Simulation summary

MnPt3Ni4 [P4/mmm], +1% biaxial strain in the (001) plane | LDA (remark: not the ground state; doubtful) | magnetocrystalline anisotropy K per atom (K > 0 for an easy axis): 0.171 meV atom⁻¹ | volumetric magnetocrystalline anisotropy Kmc (positive for easy axis, negative for easy plane): 2.257 MJ/m³ | M_orb for the most magnetic atomic species: 0.009 Bohr magnetons | energy difference ΔE with respect to the unstrained lattice: 5.561 meV atom⁻¹ | average in-plane stress (tensile positive): 1.102 GPa
ZnIr2Fe [P4/mmm, tetragonal], +3% biaxial (001) strain at constant perpendicular cell length | PBEsol (remark: doubtful) | magnetocrystalline anisotropy K per atom (K > 0 for an easy axis): -0.248 meV atom⁻¹ | volumetric magnetocrystalline anisotropy Kmc (positive for easy axis, negative for easy plane): -2.853 MJ/m³
FeCuSb [P4/nmm, tetragonal] | PBEsol (remark: doubtful) | magnetocrystalline anisotropy K per atom (K > 0 for an easy axis): -0.107 meV atom⁻¹ | volumetric magnetocrystalline anisotropy Kmc (positive for easy axis, negative for easy plane): -1.124 MJ/m³
CdPt5Co4 [P4/mmm, tetragonal] | LDA (remark: doubtful) | magnetocrystalline anisotropy K per atom (K > 0 for an easy axis): 0.066 meV atom⁻¹ | volumetric magnetocrystalline anisotropy Kmc (positive for easy axis, negative for easy plane): 0.797 MJ/m³